DFT results

At the HSE06 level, Mg6TiO8 (#225) shows a calculated bandgap energy of 5.55 eV.
At the HSE06 level, Be2GaPN4 (#82) shows a calculated bandgap energy of 5.17 eV.
According to HSE06, La12BiMg3Al5Se27 (#1) has a calculated bandgap energy of 2.16 eV.
At the HSE06 level, KGdO2 (#166) shows a calculated bandgap energy of 5.37 eV.